Computed values

## polar orthorhombic (Pca21) Hf0.5Zr0.5O2 with Al on 6.25% of the cation sites, Sc on 6.25% of the cation sites and compensating vacancies on 3.12% of the O sites, stress-free, one quasi-random Hf14Zr14Al2Sc2O62 cell
DFT-LDA results
remark: a more distorted form of the stress-free polar phase is lower
mean static relative permittivity at constant strain: 25.2
ε_aa(0) at fixed strain, a being the long axis: 20.4
κ along b (static, fixed strain): 25.5
low-frequency dielectric constant along [001], the polar axis, at constant strain: 29.6

## pristine W(110), reaction Mo(NtBu)2(NMe2)2 → Mo(NtBu)(NMe2)2* + NtBu* (Mo(NtBu)2(NMe2)2 = bis(tert-butylimido)bis(dimethylamido)molybdenum) at a full inhibitor layer of butylphosphonic acid (bound by BuPO3H2 → PC4H10O3* + ½ H2; 5.4 per nm²), less one molecule per cell,, 1.48 nm² supercell, gas pressure 10 Pa
transition-state theory on optB88-vdW//r2SCAN+rVV10 results
remark: not checked against measurements; a surface atom is drawn up, over an unknown barrier; from a constrained structure, not a true saddle; the final products' energy is unknown; the reference layer relaxed to a lower form; the top may be a constrained point on the way into the layer; with estimated vibrations
log10 of the net rate per site in s⁻¹ at 150 °C, ignoring competing reactions: -105.3
log10 of the net rate per site in s⁻¹ at 250 °C, ignoring competing reactions: -86.4
log10 of the net rate per site in s⁻¹ at 350 °C, ignoring competing reactions: -73.6

## bixbyite In2O3 in Ia-3, interstitial Zn, charge +2
r2SCAN + T-matrix results
remark: not checked against measurements; the defect's scattering is probably a little low; a weak resonance can come from the cell's size
resonance frequency for phonon scattering: 1.8 THz

## acetone adsorbed on bare C54-TiSi2(001), molecularly adsorbed at 0.64 per nm²
r2SCAN+rVV10 results
remark: not checked against measurements; the thin slab distorts; the surface is metastable, as it has a lower form
adsorption energy (negative if bound): -2.20 eV